1. low-density amorphous InGaZnO4 (4.75 g/cm³), O atom (bonded to 1 In, 1 Ga and 2 Zn; 2.89 Å from the defect) at interstitial H (charge -1; as a hydroxyl; nearest metals Ga at 2.5 Å, Zn at 2.5 Å, Ga at 2.9 Å, Zn at 2.9 Å and Zn at 3.2 Å): DFT (r2SCAN) (remark: such values missed their lab check; a learned potential made the glass; metals trap two of the electrons, and in HSE06 such forms are almost never as stable as charge +1; includes a lasting rearrangement of the glass) ¹⁷O quadrupole coupling constant (C_Q) -2.68 MHz, electric-field-gradient (EFG) asymmetry η 0.67